Computed values

gas-phase reaction SiCl3CH2CHCH2 → CH2CHCH2 + SiCl3 / rev-vdW-DF2//PBE0-D3(BJ) (remark: not checked against measurements) / molar enthalpy of reaction at 298 K 289.6 kJ/mol
all-amorphous HfO2-on-In3GaZn2O8 stack, O vacancy with added F (charge +1; 0.6 Å into the amorphous In3GaZn2O8 from the interface; nearest its centre are F at 0.0 Å, Zn at 2.0 Å and Hf at 2.2 Å) in a stack / PBEsol on HSE06 geometries (remark: atoms' shifts narrowly missed their lab check; one small model of the interface; includes a wider rearrangement of the stack) / initial-state shift in the 1s binding energy of one oxygen atom caused by the defect centered 2.9 Å away 0.23 eV / initial-state O 1s core-level shift (CLS) in binding energy due to the defect for a single atom at 3.0 Å from its centre (lower in value of 2 inequivalent sites there) -0.48 eV / defect-induced O 1s core-level binding energy shift (initial-state approximation, single atom at 3.0 Å from the defect centre, higher-valued of 2 groups there) 0.14 eV / initial-state O 1s core-level shift (CLS) in binding energy due to the defect for a single atom at 3.2 Å from its centre (lower in value of 2 inequivalent sites there) 0.08 eV / defect-induced O 1s core-level binding energy shift (initial-state approximation, single atom at 3.2 Å from the defect centre, higher-valued of 2 groups there) 0.15 eV / initial-state shift in the 1s binding energy of one oxygen atom caused by the defect centered 3.3 Å away 0.26 eV
TiB2 (space group P6/mmm, No. 191), slip by 1/3[11-20] on (0001), interlayer distance across the slip plane: 1.61 Å / RPBE on r2SCAN geometries (remark: not checked against measurements) / γus (normal relaxation only) 3503 mJ/m²
hydroxylated monoclinic HfO2 (-111) facet with 2.3 terminal OH and 2.3 μ-OH groups per nm², O atom (in C9H17HfN2O3; bonded to O and C) of the adsorbed product of the step O-Hf(C5H5)(NMe2)2* + O3 → O-Hf(C5H5)(NMe2)(NMeCH2-OOOH)* (earlier: HfCp(NMe2)3 binds at O-H and loses NMe2 as HNMe2), surface coverage 0.76 nm⁻² / r2SCAN ΔSCF on r2SCAN+rVV10 geometries (remark: not checked against measurements; the product may have lower forms) / O 1s BE shift due to initial-state effects (reference: O attached to one O in an isolated O3 molecule) -0.88 eV
hexagonal AlN (layered, sheets fixed flat) with an average In cation-site occupancy of 16.7% and the dopants in successively filled adjacent layers perpendicular to c, no external stress, supercell composition Al40In8N48 / HSE06 on r2SCAN+rVV10 geometries (remark: not checked against measurements) / total energy relative to the wurtzite structure 319.8 meV per formula unit
Cu2O(100) with 5.6×10¹⁴ cm⁻² bridging OH (copper native oxide model), Mo(CO)6 adsorbed, 1.43 nm² periodic slab, gas held at 10 Pa / transition-state theory on HSE06-D3(BJ)//r2SCAN+rVV10 (remark: not checked against measurements) / log10(θ) at adsorption-desorption equilibrium for the intact molecule, 250 °C, reactions ignored -7.2
OH-terminated amorphous Al2O3 (7.2 OH nm⁻²), N atom (in C6H19AlN3; bonded to 2 C and Al; accepting an H bond from O) of reacted Al(NMe2)3 (turned into C6H19AlN3 (with H from the slab, on Al and O)), surface coverage 0.90 nm⁻² / PBEsol ΔSCF on r2SCAN+rVV10 geometries (remark: not checked against measurements; one small patch, and a learned potential made the glass; the surface is metastable, as it has a lower form; other products may be lower) / N 1s core-level shift (CLS) with respect to nitrogen bonded to 2 C and one Al in the free tris(dimethylamido)aluminium molecule -0.12 eV
Nb atom occupying an W site in amorphous W2N, mean of the per-site values / r²SCAN (remark: not checked against measurements; a learned potential made the glass) / substitution energy relative to bulk Nb and bulk W -0.65 eV
amorphous SiO2 with 4.1 OH per nm², reaction O-H* + Hf(OiPr)4 → O-Hf(OiPr)3* + iPrOH (Hf(OiPr)4 = tetraisopropoxohafnium) at a full inhibitor layer of bis(dimethylamino)dimethylsilane (bound by SiMe2(NMe2)2 + H* → SiC4H12N* + C2H7N; 2.1 per nm²), 1.45 nm² cell, gas at 10 Pa / transition-state theory on ωB97M-V//r2SCAN+rVV10 (remark: not checked against measurements; one patch of a glass that a learned potential made; the separated products may be too high; the slab has a lower form; with estimated vibrations) / Arrhenius activation energy for product desorption into the gas phase at 250 °C 0.67 eV / common logarithm of k_des in s⁻¹ for the volatile product at 250 °C 11.1
gaseous hexamethyldisilazane (SiMe3(NHSiMe3)), C atom (bonded to 3 H and Si; one of 6 alike), isolated molecule / HSE06 ΔSCF on r2SCAN+rVV10 geometries / C 1s binding energy (referenced to the vacuum level, calibrated to one measured line) 289.62 eV / C 1s binding energy shift relative to C bonded to 4 H in gas-phase CH4 -1.22 eV
amorphous indium zinc oxide with an atomic In:Zn ratio of 1:3, O atom (bonded to 2 In and 2 Zn; 3.56 Å from the defect) at interstitial H (charge -1; as a hydroxyl; nearest metals Zn at 2.2 Å, Zn at 2.3 Å, Zn at 2.4 Å, Zn at 2.6 Å and In at 2.8 Å) / HSE06 on r2SCAN geometries (remark: such values missed their lab check; a learned potential made the glass; it may ionize in a larger cell; metals trap two of the electrons, and in HSE06 such forms are almost never as stable as charge +1) / ¹⁷O quadrupolar coupling constant C_Q 2.57 MHz
clean Ru(0001), reaction Ti(NMe2)4 → Ti(NMe2)3* + NMe2* (Ti(NMe2)4 = tetrakis(dimethylamido)titanium) at a full inhibitor layer of acetylacetone (enol) (bound by Hacac → C5H7O2* + ½ H2; 2.5 per nm²), 1.57 nm² periodic slab, gas held at 10 Pa / transition-state theory on r2SCAN+rVV10 (remark: not checked against measurements; from a constrained structure, not a true saddle; the inhibitors move aside, over an unknown barrier; with estimated vibrations) / log10 of the pre-exponential factor for the reaction from the adsorbed state in s⁻¹ at 250 °C 8.1 / decadic logarithm of the rate coefficient in s⁻¹ for reaction out of the adsorbed state at 250 °C -15.1